At the transition-state theory on HSE06-D3(BJ)//r2SCAN+rVV10 with a ωB97M-V cluster correction level, the etch step (*Ge)2(*GeH)GeF + H2O(g) → (*Ge)2GeF(OH) + *GeH2 (H2O breaking the Ge-Ge dimer bond) on Ge(100)-(2×1), with one H on each dimer atom (1.28 nm² cell) (remark: r2SCAN+rVV10 missed its lab check on barriers) shows a common logarithm of the rate in s⁻¹ per empty site for crossing the barrier from the gas at 1 Torr and 25 °C of -11.7, a common logarithm of the rate in s⁻¹ per empty site for crossing the barrier from the gas at 1 Torr and 250 °C of -5.6, a common logarithm of the rate in s⁻¹ per empty site for crossing the barrier from the gas at 1 Torr and 600 °C of -2.3, a log10(k/s⁻¹) for barrier crossing from the adsorbed state at 25 °C of -7.2, a log10(k/s⁻¹) for barrier crossing from the adsorbed state at 250 °C of 0.8 and a log10(k/s⁻¹) for barrier crossing from the adsorbed state at 600 °C of 5.1.
According to transition-state theory on HSE06-D3(BJ)//r2SCAN+rVV10 with a CCSD(T) cluster correction, the etch step (*Si)2(*SiBr)SiBr + HF(g) → (*Si)2(*SiBr)SiF + HBr(g) (HF replacing Br) on silicon (100) surface in the 2×1 reconstruction with one bromine atom at each end of every dimer (1.18 nm² cell) (remark: r2SCAN+rVV10 missed its lab check on barriers) has a common logarithm of the rate in s⁻¹ per empty site for crossing the barrier from the gas at 1 Torr and 25 °C of -17.7, a common logarithm of the rate in s⁻¹ per empty site for crossing the barrier from the gas at 1 Torr and 250 °C of -8.8 and a common logarithm of the rate in s⁻¹ per empty site for crossing the barrier from the gas at 1 Torr and 600 °C of -4.0.
According to transition-state theory on RPBE//r2SCAN+rVV10, the etch step (*O)Si(OH)3 + H2O(g) → *OH + Si(OH)4(g) (H2O breaking the last Si-O back bond; once the site has reacted with 2 H2O) on amorphous SiO2 with 4.1 OH per nm² (at the Si that starts bonded to O at 1.61, O at 1.61, O at 1.63 and O at 1.65 Å, whose 1.63 Å bond breaks, 1.45 nm² cell) (remark: r2SCAN+rVV10 missed its lab check on barriers; one patch of a glass that a learned potential made; one site of one small amorphous model; the surface is metastable, as it has a lower form) has a common logarithm of the rate in s⁻¹ per empty site for crossing the barrier from the gas at 1 Torr and 250 °C of -13.8, a common logarithm of the rate in s⁻¹ per empty site for crossing the barrier from the gas at 1 Torr and 600 °C of -7.3, a log10(k/s⁻¹) for barrier crossing from the adsorbed state at 25 °C of -21.4, a log10(k/s⁻¹) for barrier crossing from the adsorbed state at 250 °C of -7.2 and a log10(k/s⁻¹) for barrier crossing from the adsorbed state at 600 °C of 0.3.
According to transition-state theory on RPBE//r2SCAN+rVV10, the reaction GeH3SiH3(g) + H* → GeH3* + SiH4(g) (exchange with a surface group; the molecule's Ge atom gives one of its own H atoms to the leaving group, and takes the surface's) at a surface Ge atom next to Ge on (2×1) phase of H-capped Si(001) (2.36 nm² cell) (remark: not checked against measurements) has a log_10 r for barrier crossing from the gas phase (r in s⁻¹ per unoccupied site, p = 1 Torr, T = 400 °C) of -9.8, a log_10 r for barrier crossing from the gas phase (r in s⁻¹ per unoccupied site, p = 1 Torr, T = 600 °C) of -6.8, a log_10 r for barrier crossing from the gas phase (r in s⁻¹ per unoccupied site, p = 1 Torr, T = 800 °C) of -5.0 and a log_10 r for barrier crossing from the gas phase (r in s⁻¹ per unoccupied site, p = 1 Torr, T = 1000 °C) of -3.6.